- Mn(NH3)2Br2 in C2/m: HSE06 hybrid DFT highest Mn on-site moment magnitude within atom-centered spheres 4.23 μ_B
- SrAu8Bi3 in P3m1: r2SCAN meta-GGA ratio of absorption cross-section to particle volume for a small sphere suspended in water at wavelengths of 400 to 700 nm 13 μm²/μm³, ratio of absorption cross-section to particle volume for a small sphere suspended in water at wavelengths of 700 to 1350 nm 3.4 μm²/μm³
- Na1 O6 Os1 Te1 in P312: r2SCAN meta-GGA calculated minimum direct band gap 0.99 eV, calculated band gap with SOC 0.87 eV
- Ca3IrSi3 in Cmcm: r2SCAN meta-GGA real part of the dielectric function at 633 nm 4.4, imaginary dielectric function ε2(633 nm) 15